Simulation summary

Formula	System	Functional	Remark	Result
(-111)-oriented monoclinic HfO2 after surface hydroxylation (2.3 × 10¹⁴ terminal and 2.3 × 10¹⁴ bridging OH groups/cm²)	Cl atom (in Cl2OV; bonded to V) of the adsorbed product of the step O-H* + VOCl3 → O-VOCl2* + HCl, surface coverage 0.76 nm⁻²	r2SCAN ΔSCF on r2SCAN+rVV10 geometries	its lab check passed, but had no case like this; the product may have lower forms	core-level Cl 2p3/2 binding energy (from the vacuum level of the adsorbate-free surface, calibrated to one measured line) 203.49 eV
bare α-Al2O3(0001)	Cl atom (bonded to Al, and to Al of the surface; one of 2 alike) of intact adsorbed AlMeCl2, coverage 0.73 per nm²	PBEsol ΔSCF on r2SCAN+rVV10 geometries	its lab check passed, but had no case like this	core-level Cl 2p3/2 binding energy (from the vacuum level of the adsorbate-free surface, calibrated to one measured line) 204.94 eV
bare W(110)	Cl atom (bonded to 3 W of the surface; one of 3 alike) of reacted InCl3 (split into In (on W) and 3 × Cl (on W)), coverage 0.88 per nm²	RPBE ΔSCF on r2SCAN+rVV10 geometries	its lab check passed, but had no case like this; other products may be lower	core-level Cl 2p3/2 binding energy (from the Fermi level, calibrated to one measured line) 199.63 eV
clean cubic TaN(100) in a distorted geometry	Cl atom (bonded to W, and to Ta of the surface; Cl-W 2.43 Å, Cl-surface Ta 2.41 Å; one of 2 alike) of intact adsorbed WCl5, surface coverage 0.65 nm⁻²	r2SCAN ΔSCF on r2SCAN+rVV10 geometries	its lab check passed, but had no case like this; the thin slab distorts; the surface is metastable, as it has a lower form; the slab is probably too thin, so it may be 0.4 eV off	core-level Cl 2p3/2 binding energy (from the Fermi level, calibrated to one measured line) 199.46 eV
bare Si0.5Ge0.5(100), with buckled dimers (p(2×2))	Cl atom (in Cl5Si2; bonded to Si; Cl-Si 2.10 Å) of reacted Si2Cl6 (split into Cl5Si2 (on Ge) and Cl (on Si)), coverage 0.82 per nm²	HSE06 ΔSCF on r2SCAN+rVV10 geometries	its lab check passed, but had no case like this; one random arrangement of the alloy; other products may be lower	core-level Cl 2p3/2 binding energy (from the vacuum level of the adsorbate-free surface, calibrated to one measured line) 205.19 eV
(101) face of alpha-cristobalite (SiO2) bearing 4.9 chlorine atoms per square nanometer	surface Cl atom (bonded to Si, and to Al of the adsorbate; level with the adsorbate-free surface's top heavy atom) beside reacted AlMe2Cl (split into CH3AlCl2 (with Cl from the slab, on Cl) and CH3 (on Si)), surface coverage 0.61 nm⁻²	r2SCAN ΔSCF on r2SCAN+rVV10 geometries	its lab check passed, but had no case like this; other products may be lower	core-level Cl 2p3/2 binding energy (from the vacuum level of the adsorbate-free surface, calibrated to one measured line) 206.56 eV
bare Si(111), with adatoms and rest atoms (2×2)	Cl atom (bonded to Hf; Cl-Hf 2.30 Å) of intact adsorbed HfCl4, coverage 0.65 per nm²	PBEsol ΔSCF on r2SCAN+rVV10 geometries	its lab check passed, but had no case like this; the real surface's full reconstruction is left out; partly dissociated, with a bond stretched by over 18%; at best metastable, as a reacted form is lower	core-level Cl 2p3/2 binding energy (from the vacuum level of the adsorbate-free surface, calibrated to one measured line) 204.11 eV
hydroxylated wurtzite ZnO(0001), with 5.6 bridging OH per nm²	Cl atom (bonded to Al, and to Zn of the surface; Cl-Al 2.46 Å, Cl-surface Zn 2.63 Å) of intact adsorbed AlCl3, coverage 0.92 per nm²	HSE06 ΔSCF on r2SCAN+rVV10 geometries	its lab check passed, but had no case like this; the slab has an unscreened polarization field; partly dissociated, with a bond stretched by over 18%; the slab's own field lowers the top's lines by roughly 0.2 eV against the substrate's; at best metastable, as a reacted form is lower; a bond of the surface opens	core-level Cl 2p3/2 binding energy (from the vacuum level of the adsorbate-free surface, calibrated to one measured line) 201.30 eV
bare β-Si3N4 (10-10) surface	Cl atom (bonded to Si; one of 3 alike) of intact adsorbed SiCl4, surface coverage 0.76 nm⁻²	r2SCAN ΔSCF on r2SCAN+rVV10 geometries	its lab check passed, but had no case like this; at best metastable, as a reacted form is lower	core-level Cl 2p3/2 binding energy (from the vacuum level of the adsorbate-free surface, calibrated to one measured line) 206.76 eV
hydroxylated monoclinic ZrO2 (-111) facet with 4.5 μ-OH groups per nm²	Cl atom (in Cl4Ta; bonded to Ta) of the adsorbed product of the step O-H* + TaCl5 → O-TaCl4* + HCl, surface coverage 0.75 nm⁻²	HSE06 ΔSCF on r2SCAN+rVV10 geometries	its lab check passed, but had no case like this; the product may have lower forms	core-level Cl 2p3/2 binding energy (from the vacuum level of the adsorbate-free surface, calibrated to one measured line) 203.17 eV
hydroxylated β-Ga2O3(010), with 5.8 terminal OH and 5.8 bridging OH per nm²	Cl atom (in AlCl2; bonded to Al, and to Ga of the surface; accepting an H bond from O) of the adsorbed product of the step O-H* + AlCl3 → O-AlCl2* + HCl, coverage 0.73 per nm²	r2SCAN ΔSCF on r2SCAN+rVV10 geometries	its lab check passed, but had no case like this; the product may have lower forms	core-level Cl 2p3/2 binding energy (from the vacuum level of the adsorbate-free surface, calibrated to one measured line) 204.01 eV